Calculated properties

| Compound | System | Theory | Remark | (-1/-3) charge transition level above the VBM of amorphous Si3N4 [eV] |
|---|---|---|---|---|
| N vacancy near the interface, SiO2 on Si3N4 | 3-coordinated site (all Si) in amorphous Si3N4, 3.1 Å away from interface 1 | HISS | one site in one model; not converged with the cell's size; the same calculation in HSE06 missed its lab check | 3.94 |